When PtCuPS2 (#36) is calculated with MACE-MPA-0 (machine-learned potential), the volume is 17.0 Å³/atom.
When CsIrF6 (#166) (+1.5% [0001] uniaxial strain, lateral dimensions fixed) is calculated with HSEsol, the net moment is 0.25 μB/atom.